Computed values

the reaction CH3CHC* → CH2CHC* + H* on Ru(0001) | optB88-vdW//rev-vdW-DF2 (remark: the same calculation in rev-vdW-DF2 missed its lab check) | reaction barrier measured from the adsorbed reactant: 0.78 eV
diamond cubic Si, Sn-C pair (Sn_Si–C_i), in its lowest form at each charge | r2SCAN meta-GGA | (+/0) thermodynamic transition level above the valence band edge: 0.11 eV | pressure coefficient of ε(+1/0) − E_V: -8 meV/GPa | ∂(E_CBM − ε(+1/0))/∂P: -10 meV/GPa
monoclinic InGaZnO4 (space group P2/m), Al-N pair (AlZn–NO), Ga and Zn ordered in rows, charge +1, spin 1/2, on the O site with 2 Ga and 2 Zn at a mean 2.03 Å, about Cs symmetry, nucleus: O with 2 Ga at 1.89 to 2.17 Å and 2 Zn at 1.96 to 1.99 Å, 2.81 Å from the atom with the most spin, mean of 2 alike | DD-PBE0 on HSE06 geometries (remark: the sign means little, as η is near 1) | eQV_zz/h at the ¹⁷O nucleus: 2.51 MHz
ring opening of cyclic C6* to a C6* chain on the Mo(321) surface, chain-C6: a chain of bare carbon atoms, ring-C6: a ring of bare carbon atoms | rev-vdW-DF2 (remark: this method missed its lab check) | reaction barrier measured from the adsorbed reactant: 0.45 eV
IrF6 adsorbed on Ir(111) with an Zn precoverage of 15.5 nm⁻², 1.03 nm² cell | RPBE//rev-vdW-DF2 (remark: the same calculation in rev-vdW-DF2 missed its lab check on clean surfaces) | E_ad (negative = bound): -2.13 eV
bond scission of adsorbed CHC(C)CHCHC that gives CHCHC* and CHCC* on the Si-terminated (111) surface of NiSi2 | optB88-vdW//rev-vdW-DF2 (remark: the same calculation in rev-vdW-DF2 missed its lab check; the surface itself rearranges) | reaction barrier measured from the adsorbed reactant: 1.02 eV
monoclinic HfO2, P replacing O (PO), on the O site with 3 Hf neighbours at a mean 2.08 Å, net spin 0 μB at charge +5 and 1 μB at charge +4, in a metastable form at charge +4 | HSE06 hybrid DFT (remark: it has rearranged away from the named sites; one charge is never the lowest (negative U)) | (5+/4+) thermodynamic transition level above the valence band edge: 3.03 eV | (5+/4+) thermodynamic transition level below the conduction band edge: 2.69 eV
amorphous SiO2 with 4.1 OH per nm², Si atom (in C2H6NSi; bonded to H, N and C, and to O of the surface) of the adsorbed product of the step O-SiH(NMe2)2* → O-SiH(NMeCH2)* + HNMe2 (earlier: SiH(NMe2)3 binds at O-H and loses NMe2 as HNMe2), coverage 0.69 per nm² | HSE06 ΔSCF on r2SCAN+rVV10 geometries (remark: its lab check passed, but had no case like this; one small patch, and a learned potential made the glass; the surface is metastable, as it has a lower form; the product may have lower forms) | Si 2p3/2 XPS peak position on a binding-energy scale zeroed at the adsorbate-free surface's vacuum level and calibrated with one measured line: 107.76 eV | E_B(Si 2p3/2) − E_B(substrate Si 2p3/2): -1.15 eV
HN(CH3)2* → N(CH3)2* + H* on C49 TiSi2(021) (Si-terminated, a < c < b setting) | rev-vdW-DF2 | nitrogen-hydrogen distance in the activated complex (bond being broken): 1.56 Å | imaginary frequency of the transition state (magnitude, rigid slab): 1087 cm^-1 | net QTAIM charge on the adsorbate in the transition state: -0.65 e | zero-point energy correction to the forward activation energy: -0.24 eV
reaction of [Cu(H2O)4]⁺ with C2H3N4⁻ in water yielding dissolved [Cu(C2H4N4)(OH)] plus 3 H2O, ligand, in any protonation state: 3-amino-1,2,4-triazole | LC-ωPBE-D3(BJ)/SMD//B3LYP-D4 with no outer waters (remark: the same calculation in ωB97M-V/SMD missed its lab check; the method's mean absolute error on like measurements is 8.8 log units) | log₁₀ K_bind (25 °C): 19.9
N vacancy in the near-interface region of Si3N4 on polar-face GaN, 1.4 Å into the amorphous Si3N4 from interface 2, the N face, (000-1), of GaN against Si3N4, total charge +2, reaction: H in the N vacancy → the vacancy + H on a nearby anion | r2SCAN + harmonic transition-state theory (remark: one path at one site in one model; only H's modes are counted; no tunnelling; not checked against measurements) | hydrogen/deuterium rate ratio of the forward reaction at 125 °C: 2.6 | hydrogen/deuterium rate ratio of the forward reaction at 400 °C: 1.8 | KIE (k_H/k_D) of the reverse reaction at 125 °C: 5.2 | KIE (k_H/k_D) of the reverse reaction at 400 °C: 2.7
Al (space group Fm-3m), free-standing 0.69 nm thick (111) film, 3 atomic layers, with 7.3 N atoms/nm² adsorbed in an ordered layer on the top face, 300 K, current along [1-21] | PBEsol on rescaled r2SCAN geometries (remark: not checked against measurements) | G_ball/W (ΔE_F = -0.2 eV): 8.61 G₀/nm | G_ball/W (ΔE_F = -0.1 eV): 8.57 G₀/nm | G_ball/W (ΔE_F = +0.1 eV): 7.23 G₀/nm | G_ball/W (ΔE_F = +0.2 eV): 7.55 G₀/nm